Relaxed structures from a DFT study of Zn on In's site next to a vacancy of In in In2O3 (Ia-3)

They can include metastable forms and reference structures, such as a clean host or a free molecule. Learned potentials proposed many of the starting structures, and made any amorphous part.

A periodic cell (In62O96Zn, net moment 2 μB), relaxed in HSE06:
159
Lattice="0 -10.157 -10.157 0 -10.157 10.157 -10.157 0 10.157" pbc="T T T"
In -2.177 -10.161 -7.644
In -0.016 -7.616 -7.274
O -0.958 -11.575 -6.411
O -1.451 -8.826 -6.014
In -2.539 -12.345 -5.098
In -0.005 -10.158 -5.076
O -1.422 -13.886 -4.105
O -3.845 -8.801 -4.093
O -4.118 -11.568 -3.766
O -1.36 -11.117 -3.653
O -0.982 -6.514 -3.738
In -0.004 -12.695 -2.892
O -6.778 -9.739 -2.915
In -2.942 -10.148 -2.592
In -2.141 -5.022 -2.557
In -2.136 -15.291 -2.536
In -4.907 -12.875 -2.334
In -0.004 -7.622 -2.204
O -6.7 -10.632 -2.134
O -3.681 -14.325 -1.404
O -1.392 -9.192 -1.438
O -0.951 -3.652 -1.359
O -0.975 -13.803 -1.347
O -4.14 -8.758 -1.313
O -1.385 -16.595 -0.967
O -3.828 -11.523 -0.999
O -1.419 -6.422 -0.986
In -5.077 -15.238 0.016
In -2.538 -13.048 0
In -0.005 -10.164 -0.015
In -2.502 -7.942 0.016
In -0.009 -5.086 -0.013
In -2.521 -2.87 -0.019
In -7.71 -12.431 0.06
In -4.943 -10.125 0.158
O -1.463 -11.487 0.927
O -3.658 -16.581 0.981
O -6.446 -8.833 0.962
O -3.654 -6.417 0.968
O -1.401 -1.348 0.959
O -6.07 -11.581 1.211
O -4.123 -13.804 1.332
O -0.96 -8.743 1.327
O -4.095 -3.647 1.344
O -0.983 -18.907 1.365
O -1.355 -14.256 1.414
O -6.427 -6.057 1.419
O -1.34 -4.112 1.413
O -8.812 -11.164 1.485
O -3.675 -9.142 1.486
In -0.001 -12.696 2.191
In -5.082 -7.587 2.211
In -0.023 -2.544 2.211
In -2.875 -15.242 2.537
In -7.297 -10.142 2.528
In -2.873 -5.07 2.54
In -2.146 -10.158 2.577
In -5.073 -12.697 2.871
In -0.01 -7.618 2.868
In -5.071 -2.53 2.89
O -3.749 -11.128 3.629
O -6.421 -4.119 3.64
O -3.686 -0.994 3.611
O -4.122 -16.66 3.741
O -1.361 -16.219 3.665
O -6.418 -14.272 3.652
O -9.191 -13.806 3.739
O -0.977 -11.572 3.711
O -8.828 -9.182 3.66
O -6.061 -8.742 3.72
O -4.088 -6.511 3.734
O -1.34 -6.049 3.656
O -6.5 -11.514 4.046
O -3.652 -13.889 4.095
O -1.396 -8.811 4.117
O -8.744 -6.438 4.12
O -3.651 -3.749 4.107
In -5.076 -5.111 5.045
In -7.616 -2.864 5.036
In -2.558 -17.45 5.076
In -5.075 -15.237 5.058
In -7.626 -13.044 5.062
In -2.508 -12.344 5.077
In -5.077 -10.16 5.064
In -7.627 -7.968 5.079
In -2.514 -7.285 5.094
In -10.151 -5.076 5.078
In -0.008 -5.074 5.081
O -1.388 -13.876 6.037
O -8.73 -11.505 6.038
O -3.667 -8.816 6.039
O -6.485 -6.449 6.045
O -6.449 -16.734 6.098
O -6.052 -13.867 6.412
O -4.126 -11.592 6.401
O -9.189 -8.747 6.427
O -0.948 -6.509 6.43
O -6.029 -3.71 6.383
O -3.688 -16.144 6.479
O -8.804 -14.268 6.488
O -1.359 -11.108 6.498
O -6.424 -9.198 6.485
O -3.722 -6.049 6.499
O -8.786 -4.146 6.485
In -5.073 -7.614 7.269
In -4.928 -17.617 7.351
In -7.274 -15.237 7.627
In -7.96 -10.16 7.612
In -2.886 -10.156 7.613
In -7.279 -5.081 7.592
In -10.055 -17.849 7.948
In -5.074 -12.698 7.955
O -8.785 -16.168 8.738
O -3.723 -14.264 8.728
O -6.424 -11.121 8.731
O -1.356 -9.2 8.726
O -8.804 -6.051 8.739
O -6.017 -16.627 8.834
O -9.191 -11.571 8.797
O -4.126 -8.722 8.816
O -6.054 -6.442 8.812
O -9.151 -1.555 8.935
O -6.436 -3.563 9.118
O -6.487 -13.876 9.179
O -3.666 -11.497 9.179
O -8.744 -8.812 9.182
O -8.839 -18.859 9.36
In -10.102 -0.02 10.1
In -7.634 -17.425 10.177
In -10.15 -15.24 10.15
In -5.073 -15.202 10.176
In -7.62 -12.344 10.155
In -5.081 -10.153 10.161
In -2.513 -7.968 10.154
In -7.625 -7.28 10.167
O -8.74 -13.882 11.105
O -6.504 -8.807 11.171
O -8.741 -3.801 11.158
O -9.2 -16.62 11.533
O -6.051 -11.578 11.49
O -9.197 -6.516 11.485
O -8.823 -11.132 11.57
O -3.747 -9.181 11.58
O -6.42 -6.045 11.576
In -5.084 -7.644 12.384
In -7.978 -15.234 12.695
In -7.26 -10.19 12.737
In -7.967 -5.086 12.694
O -8.818 -9.166 13.737
O -9.199 -13.852 13.854
O -6.048 -8.76 14.014
O -8.734 -6.369 14.229
O -6.432 -11.491 14.268
Zn -4.917 -10.188 15.004
In -7.67 -7.915 15.14
In -10.086 -10.132 15.294
O -8.846 -11.617 16.033
O -9.128 -8.593 16.445
In -10.061 -12.629 17.43

A periodic cell (In62O96Zn, charge -1, net moment 1 μB), relaxed in HSE06:
159
Lattice="0 -10.157 -10.157 0 -10.157 10.157 -10.157 0 10.157" pbc="T T T"
In -2.19 -10.159 -7.634
In -0.024 -7.615 -7.273
O -0.953 -11.575 -6.415
O -1.44 -8.824 -6.014
In -2.529 -12.348 -5.101
O -1.413 -13.888 -4.111
O -3.799 -8.823 -4.103
O -4.058 -11.585 -3.781
O -1.324 -11.117 -3.656
O -0.985 -6.518 -3.733
O -6.26 -9.707 -2.883
In -2.901 -10.147 -2.588
In -2.169 -5.049 -2.554
In -2.165 -15.267 -2.535
In -4.982 -12.758 -2.317
O -6.185 -10.591 -1.932
O -3.716 -14.283 -1.426
O -0.978 -13.801 -1.351
O -1.336 -9.198 -1.44
O -0.971 -3.664 -1.363
O -4.031 -8.699 -1.304
O -1.409 -16.584 -0.967
O -3.747 -11.503 -0.996
O -1.408 -6.421 -0.977
In -5.077 -15.22 0.001
In -0.006 -15.238 -0.006
In -2.546 -13.032 -0.013
In -7.714 -12.394 0.029
In -5.013 -10.087 0.039
In -2.493 -7.943 0.02
In -5.076 -5.06 0.016
In -0.005 -5.076 -0.014
In -2.526 -2.875 -0.017
O -1.442 -11.491 0.935
O -3.67 -16.576 0.982
O -6.466 -8.805 0.973
O -3.649 -6.413 0.978
O -1.417 -1.346 0.965
O -6.074 -11.565 1.195
O -4.126 -13.799 1.331
O -0.962 -8.745 1.333
O -4.1 -3.649 1.342
O -1.003 -18.902 1.37
O -1.367 -14.255 1.411
O -6.43 -6.049 1.425
O -1.341 -4.11 1.416
O -8.822 -11.152 1.48
O -3.707 -9.164 1.457
In -0.009 -12.694 2.195
In -5.077 -7.6 2.205
In -0.018 -2.541 2.204
In -2.886 -15.24 2.539
In -7.291 -10.139 2.513
In -2.877 -5.073 2.541
In -2.176 -10.161 2.558
In -5.087 -12.692 2.855
In -0.009 -7.623 2.876
In -5.068 -2.529 2.894
O -3.761 -11.133 3.634
O -6.425 -4.118 3.647
O -3.695 -0.995 3.615
O -4.127 -16.664 3.743
O -1.372 -16.219 3.671
O -6.42 -14.279 3.657
O -9.194 -13.812 3.738
O -1.002 -11.573 3.708
O -8.822 -9.18 3.655
O -6.06 -8.742 3.726
O -4.097 -6.513 3.739
O -1.341 -6.052 3.656
O -6.507 -11.516 4.038
O -3.667 -13.893 4.096
O -1.418 -8.814 4.109
O -8.751 -6.438 4.123
O -3.648 -3.754 4.104
Zn -4.946 -0.068 4.926
In -7.622 -2.861 5.049
In -2.569 -17.462 5.092
In -5.077 -15.255 5.075
In -0.005 -15.233 5.082
In -7.622 -13.052 5.06
In -2.524 -12.351 5.076
In -10.15 -10.158 5.076
In -5.085 -10.162 5.062
In -7.626 -7.965 5.075
In -2.522 -7.284 5.094
In -5.079 -5.098 5.055
In -0.005 -5.085 5.086
O -1.412 -13.888 6.041
O -8.713 -11.507 6.038
O -3.674 -8.816 6.042
O -6.49 -6.442 6.047
O -6.471 -16.736 6.097
O -6.053 -13.872 6.416
O -4.144 -11.593 6.404
O -9.18 -8.744 6.426
O -0.968 -6.499 6.436
O -6.035 -3.691 6.39
O -3.723 -16.189 6.501
O -8.8 -14.272 6.487
O -1.385 -11.114 6.5
O -6.424 -9.196 6.486
O -3.732 -6.051 6.5
O -8.798 -4.152 6.491
In -5.006 -17.731 7.349
In -10.153 -12.698 7.264
In -5.08 -7.612 7.269
In -7.272 -15.252 7.628
In -7.957 -10.161 7.614
In -2.903 -10.157 7.615
In -7.275 -5.067 7.598
In -10.075 -17.844 7.951
In -5.081 -12.703 7.961
In -10.151 -7.62 7.958
O -8.8 -16.159 8.737
O -3.733 -14.266 8.732
O -6.424 -11.123 8.735
O -1.382 -9.195 8.728
O -8.799 -6.048 8.742
O -6.031 -16.64 8.838
O -9.181 -11.577 8.799
O -4.143 -8.723 8.819
O -6.053 -6.441 8.811
O -9.199 -1.559 8.94
O -6.457 -3.569 9.127
O -6.492 -13.881 9.182
O -3.673 -11.5 9.182
O -8.721 -8.812 9.186
O -8.887 -18.835 9.384
In -10.149 -10.164 10.148
In -7.645 -17.421 10.175
In -7.62 -12.348 10.161
In -5.088 -10.152 10.168
In -2.528 -7.961 10.157
In -7.619 -7.273 10.171
O -8.748 -13.88 11.108
O -6.509 -8.806 11.182
O -8.737 -3.786 11.153
O -9.211 -16.612 11.538
O -6.051 -11.579 11.493
O -9.199 -6.513 11.489
O -8.815 -11.132 11.577
O -3.758 -9.177 11.583
O -6.421 -6.039 11.573
In -5.096 -7.644 12.397
In -7.981 -15.232 12.699
In -7.971 -5.087 12.695
In -7.257 -10.191 12.753
O -8.829 -9.178 13.744
O -9.207 -13.855 13.855
O -6.056 -8.769 14.029
O -8.732 -6.385 14.236
O -6.438 -11.504 14.269
In -7.68 -7.952 15.174
In -10.112 -10.136 15.294
O -8.894 -11.639 16.01
O -9.175 -8.594 16.445
In -10.082 -12.635 17.43
In -10.123 -10.174 20.256

A periodic cell (In62O96Zn, charge -3, net moment 1 μB), relaxed in HSE06:
159
Lattice="0 -10.157 -10.157 0 -10.157 10.157 -10.157 0 10.157" pbc="T T T"
In -2.206 -10.164 -7.618
In -0.012 -7.62 -7.28
O -1.015 -11.574 -6.453
O -1.438 -8.816 -6.061
In -0.004 -15.227 -5.07
In -2.533 -12.362 -5.081
In -0.001 -5.087 -5.069
O -1.416 -13.894 -4.115
O -3.678 -8.812 -4.109
O -4.149 -11.59 -3.749
O -1.395 -11.123 -3.653
O -0.99 -6.483 -3.715
In -2.179 -15.217 -2.551
In -2.905 -10.157 -2.538
In -2.192 -5.09 -2.528
In -5.082 -12.705 -2.196
O -3.744 -14.27 -1.425
O -0.997 -13.833 -1.367
O -6.422 -11.121 -1.411
O -1.388 -9.206 -1.421
O -0.971 -3.643 -1.352
O -4.145 -8.724 -1.33
O -1.398 -16.58 -0.969
O -3.681 -11.504 -0.971
O -1.42 -6.419 -0.967
In -5.076 -15.231 0.009
In -2.523 -13.035 -0.014
In -7.617 -12.352 0.004
In -10.137 -10.159 0.001
In -5.082 -10.152 0.017
In -2.52 -7.966 0.007
In -0.006 -5.078 -0.01
In -2.546 -2.873 -0.021
O -1.422 -1.339 0.94
O -3.647 -16.57 0.98
O -1.441 -11.501 0.969
O -6.506 -8.804 1.045
O -3.673 -6.412 0.972
O -0.963 -18.905 1.339
O -4.108 -13.808 1.338
O -4.11 -3.641 1.331
O -1.346 -14.266 1.42
O -6.054 -11.575 1.354
O -8.81 -11.133 1.426
O -3.761 -9.181 1.443
O -1 -8.741 1.363
O -6.417 -6.038 1.422
O -1.36 -4.1 1.407
In -5.087 -7.621 2.225
In -0.017 -2.539 2.197
In -2.876 -15.234 2.537
In -2.176 -10.16 2.519
In -2.888 -5.078 2.531
In -7.278 -10.174 2.581
In -5.112 -2.512 2.811
In -5.066 -12.7 2.884
In -0.007 -7.625 2.871
O -6.426 -14.262 3.649
O -3.719 -11.134 3.647
O -8.831 -9.177 3.601
O -3.763 -0.98 3.638
O -4.108 -16.661 3.739
O -1.344 -16.21 3.659
O -9.207 -13.856 3.695
O -0.955 -11.579 3.736
O -4.116 -6.52 3.743
O -1.359 -6.054 3.661
O -6.415 -4.123 3.654
O -6.072 -8.754 3.902
O -3.645 -13.903 4.099
O -6.467 -11.51 4.117
O -1.414 -8.822 4.126
O -8.734 -6.384 4.08
O -3.672 -3.739 4.087
In -2.486 -12.369 5.049
In -2.53 -17.438 5.093
In -5.082 -15.237 5.074
In -7.648 -13.044 5.067
In -5.045 -10.229 5.132
In -10.145 -10.147 5.13
In -7.722 -7.949 5.072
In -2.528 -7.283 5.085
In -5.071 -5.102 5.073
In -7.613 -2.896 5.056
O -8.911 -11.641 5.837
O -6.498 -16.577 6.056
O -1.402 -13.893 6.05
O -3.648 -8.822 6.056
O -6.474 -6.576 6.092
O -9.258 -8.586 6.278
O -6.036 -13.802 6.391
O -3.991 -11.637 6.398
O -0.968 -6.511 6.426
O -6.047 -3.717 6.419
O -6.42 -19.345 6.488
O -3.743 -16.203 6.501
O -8.802 -14.311 6.5
O -1.292 -11.122 6.504
O -3.73 -6.055 6.503
O -8.792 -4.116 6.491
O -6.091 -9.633 7.029
In -5.088 -17.762 7.276
In -10.063 -12.619 7.313
In -5.028 -7.642 7.343
In -7.263 -15.177 7.638
In -2.845 -10.164 7.622
In -7.262 -5.103 7.623
In -5.092 -12.646 7.912
In -10.134 -17.765 7.966
In -10.11 -7.683 7.961
O -6.116 -10.601 8.124
O -8.794 -16.201 8.743
O -3.736 -14.248 8.72
O -1.295 -9.195 8.73
O -8.804 -5.993 8.731
O -6.051 -16.605 8.82
O -3.994 -8.69 8.846
O -6.031 -6.496 8.832
O -9.172 -1.42 8.808
O -9.195 -11.786 8.991
O -8.699 -18.97 9.195
O -6.491 -13.73 9.156
O -3.684 -11.488 9.178
O -6.495 -3.727 9.184
O -8.912 -8.657 9.379
In -10.142 -15.205 10.144
In -5.102 -15.174 10.148
In -10.069 -10.22 10.084
In -5.105 -10.104 10.096
In -7.614 -17.419 10.175
Zn -7.767 -12.455 10.183
In -2.496 -7.947 10.182
In -7.649 -7.264 10.164
O -6.477 -8.786 11.111
O -8.745 -3.72 11.112
O -8.733 -13.934 11.155
O -6.085 -11.557 11.346
O -9.197 -16.679 11.49
O -9.207 -6.448 11.532
O -8.851 -11.133 11.649
O -3.731 -9.182 11.576
O -6.426 -6.043 11.582
In -10.135 -12.687 12.328
In -5.072 -7.621 12.349
In -7.287 -10.173 12.622
In -7.974 -15.22 12.681
In -7.976 -5.077 12.695
O -8.8 -9.175 13.813
O -9.199 -13.804 13.909
O -6.055 -8.747 13.873
O -6.509 -11.514 14.206
O -8.744 -6.429 14.274
In -10.13 -10.158 15.223
In -5.089 -10.163 15.212
In -7.613 -7.958 15.223
O -8.699 -11.505 16.202
O -9.172 -8.737 16.585
In -10.135 -12.702 17.425
In -7.951 -10.154 17.772

A periodic cell (In62O96Zn, charge -2), relaxed in HSE06:
159
Lattice="0 -10.157 -10.157 0 -10.157 10.157 -10.157 0 10.157" pbc="T T T"
In -2.18 -10.16 -7.626
O -0.97 -11.58 -6.431
O -1.403 -8.814 -6.063
In -2.544 -12.334 -5.092
In -0.003 -10.154 -5.07
O -3.663 -8.832 -4.184
O -1.425 -13.886 -4.117
O -4.15 -11.598 -3.801
O -1.37 -11.116 -3.67
O -0.957 -6.512 -3.733
In -0.02 -12.679 -2.883
In -2.145 -15.276 -2.556
In -2.923 -10.141 -2.483
In -2.189 -5.103 -2.532
In -4.869 -12.866 -2.264
In -0.006 -7.637 -2.175
O -3.928 -8.588 -1.464
O -3.673 -14.42 -1.401
O -0.95 -13.83 -1.354
O -1.28 -9.223 -1.416
O -0.963 -3.654 -1.38
O -3.583 -11.665 -1.162
O -1.399 -16.602 -0.973
O -1.398 -6.433 -0.958
In -5.039 -15.262 0.024
In -2.534 -13.027 0.001
In -10.096 -10.102 0.028
In -2.588 -7.997 0.023
In -0.002 -5.086 -0.011
In -2.522 -2.871 -0.019
In -7.446 -12.461 0.252
O -3.656 -6.343 0.928
O -1.4 -1.326 0.945
O -3.631 -16.605 0.985
O -1.414 -11.501 0.973
O -6.69 -8.668 1.166
O -0.886 -8.746 1.337
O -4.089 -3.605 1.327
O -0.957 -18.884 1.352
O -1.339 -14.265 1.418
O -4.087 -13.837 1.352
O -8.818 -11.151 1.42
O -6.414 -5.955 1.406
O -1.327 -4.094 1.404
O -6.084 -11.647 1.488
O -3.596 -8.979 1.606
In -5.104 -7.657 2.148
In -0.003 -12.689 2.194
In -2.865 -15.238 2.545
In -7.216 -10.146 2.525
In -2.202 -10.133 2.539
In -2.896 -5.081 2.505
In -5.054 -12.693 2.918
In -10.118 -7.63 2.888
In -5.069 -2.529 2.877
O -1.343 -6.036 3.638
O -3.732 -0.964 3.627
O -4.099 -16.653 3.726
O -1.334 -16.221 3.658
O -6.422 -14.283 3.677
O -9.186 -13.807 3.73
O -0.974 -11.569 3.722
O -3.72 -11.137 3.693
O -8.805 -9.213 3.676
O -4.123 -6.487 3.708
O -6.43 -4.078 3.672
O -6.015 -8.734 3.813
O -3.649 -13.9 4.115
O -1.388 -8.8 4.129
O -8.713 -6.433 4.108
O -3.652 -3.732 4.093
O -6.487 -11.501 4.19
In -2.553 -7.274 5.037
In -5.083 -5.098 5.04
In -2.536 -17.445 5.077
In -5.072 -15.243 5.084
In -7.616 -13.037 5.089
In -2.537 -12.345 5.072
In -5.07 -10.155 5.099
In -7.598 -7.982 5.08
In -10.142 -5.106 5.067
In -0.005 -5.07 5.066
In -7.623 -2.854 5.08
O -6.488 -16.585 6.043
O -1.421 -13.916 6.014
O -8.752 -11.502 6.064
O -3.64 -8.808 6.063
O -6.496 -6.422 6.056
O -6.046 -13.824 6.429
O -4.105 -11.579 6.439
O -9.178 -8.733 6.428
O -0.964 -6.503 6.405
O -6.025 -3.683 6.422
O -6.409 -19.355 6.526
O -3.718 -16.195 6.477
O -8.816 -14.263 6.492
O -1.364 -11.129 6.488
O -6.409 -9.177 6.547
O -3.725 -6.049 6.47
O -8.789 -4.131 6.479
In -0.007 -12.72 7.166
In -5.06 -17.782 7.292
In -5.066 -7.604 7.27
In -7.273 -15.239 7.617
In -7.959 -10.152 7.623
In -2.878 -10.155 7.621
In -7.253 -5.063 7.62
In -10.148 -17.782 7.954
In -5.077 -12.694 7.961
O -7.903 -1.281 8.625
O -8.815 -16.19 8.733
O -3.724 -14.248 8.718
O -6.415 -11.122 8.739
O -1.344 -9.204 8.745
O -8.79 -6.03 8.737
O -6.065 -16.634 8.803
O -9.175 -11.579 8.814
O -4.108 -8.72 8.818
O -6.041 -6.473 8.817
O -9.321 -1.553 8.859
O -8.769 -18.949 9.147
O -6.497 -13.871 9.175
O -3.655 -11.489 9.188
O -8.695 -8.804 9.187
O -6.369 -3.656 9.176
In -5.077 -15.218 10.146
In -7.621 -17.433 10.16
In -10.15 -15.231 10.155
In -7.614 -12.348 10.155
In -10.143 -10.155 10.163
In -5.074 -10.154 10.153
In -2.522 -7.975 10.153
In -7.609 -7.264 10.158
O -8.74 -13.873 11.121
O -6.481 -8.802 11.126
O -8.715 -3.784 11.141
O -9.209 -16.625 11.509
O -6.046 -11.566 11.496
O -9.166 -6.495 11.503
O -8.799 -11.13 11.578
O -3.721 -9.194 11.571
O -6.405 -6.048 11.582
In -10.155 -2.532 12.341
In -5.058 -7.626 12.355
In -7.956 -15.224 12.685
In -7.27 -10.15 12.689
In -7.954 -5.099 12.721
In -10.15 -7.624 13.034
O -8.79 -9.177 13.803
O -9.192 -13.827 13.881
O -6.047 -8.727 13.884
O -6.498 -11.489 14.249
O -8.737 -6.419 14.268
In -10.143 -10.153 15.23
In -5.087 -10.151 15.231
In -7.603 -7.96 15.233
O -8.805 -11.523 16.144
O -9.193 -8.688 16.533
Zn -7.974 -9.859 17.634
